Simulation summary

Within r²SCAN, CuGeNS (R3m) is found to have a reflectance R at λ = 589 nm of 43.39 %, an absorption index k at 589 nm of 2.169 and a refractive index at 193 nm of 1.638.

Within GGA-PBEsol, Ca2CoO3 (C2/m) (remark: not the ground state) is found to have a reflectance R at λ = 589 nm of 21.77 %, a refractive index at 589 nm of 2.745, an absorption index k at 589 nm of 0.104, a refractive index at 193 nm of 1.914 and an absorption index k at 193 nm of 0.921.

Ta3NbAl12 (Im-3m) was studied in GGA-PBEsol, where its reflectance R at λ = 589 nm equals 51.44 %, its refractive index at 589 nm equals 1.752, its absorption index k at 589 nm equals 2.619, its refractive index at 193 nm equals 1.323 and its absorption index k at 193 nm equals 2.890.

Mg3BN3 (P4/mmm) (+2% biaxial strain in the (001) plane) was studied in GGA-PBEsol, where its reflectance R at λ = 589 nm equals 15.98 %, its refractive index at 589 nm equals 2.324, its absorption index k at 589 nm equals 0.122, its refractive index at 193 nm equals 2.236 and its absorption index k at 193 nm equals 1.024.

HfSe3 (P21/m) (-3% biaxial strain in the (001) plane) was studied in r²SCAN+D3(BJ) (remark: doubtful: the smearing may have much effect on the result), where its reflectance R at λ = 589 nm equals 33.73 %, its refractive index at 589 nm equals 3.340 and its absorption index k at 589 nm equals 1.151.

Ti4NbGa3 (I4/mmm) was studied in LAK, where its reflectance R at λ = 589 nm equals 55.09 %, its refractive index at 589 nm equals 3.562, its absorption index k at 589 nm equals 3.303, its refractive index at 193 nm equals 1.455 and its absorption index k at 193 nm equals 2.357.

Within mBEEF, V5Cr3 (P4/mmm) is found to have a reflectance R at λ = 589 nm of 58.96 %, a refractive index at 589 nm of 3.858, an absorption index k at 589 nm of 3.742, a refractive index at 193 nm of 0.574 and an absorption index k at 193 nm of 2.423.

HfTiRhCu3 (P4mm) was studied in r²SCAN, where its reflectance R at λ = 589 nm equals 50.02 %, its refractive index at 589 nm equals 4.117, its absorption index k at 589 nm equals 2.602, its refractive index at 193 nm equals 1.473 and its absorption index k at 193 nm equals 2.360.

MnSnNi6 (P4/mmm) was studied in r²SCAN, where its reflectance R at λ = 589 nm equals 62.05 %, its refractive index at 589 nm equals 2.800, its absorption index k at 589 nm equals 3.883, its refractive index at 193 nm equals 1.301 and its absorption index k at 193 nm equals 1.862.

Within BEEF-vdW, MgCd3Se2Te2 (Cmmm) is found to have a reflectance R at λ = 589 nm of 39.42 %, a refractive index at 589 nm of 4.086, an absorption index k at 589 nm of 1.055, a refractive index at 193 nm of 1.391 and an absorption index k at 193 nm of 1.726.

Within r²SCAN, TaP (I41md) (+3% biaxial strain in the (100) plane, other dimensions held) is found to have a reflectance R at λ = 589 nm of 46.64 %, a refractive index at 589 nm of 3.995, a refractive index at 193 nm of 2.393 and an absorption index k at 193 nm of 2.547.

MgZnSiAl2 (I4mm) (+1% uniaxial strain along [110]) was studied in r²SCAN, where its reflectance R at λ = 589 nm equals 54.95 %, its refractive index at 589 nm equals 5.453, its absorption index k at 589 nm equals 2.603 and its absorption index k at 193 nm equals 2.280.